r²SCAN run on interstitial B at the Σ5 (310)[001] symmetric tilt grain boundary in θ-CuAl2, with 1.1 solute atoms per square nanometre (remark: may include another fault beside the boundary) finished: shortest B-Al contact = 2.11 angstrom, shortest B-Cu contact = 2.21 angstrom, GB expansion along the plane normal, referenced to the clean GB = 0.06 angstrom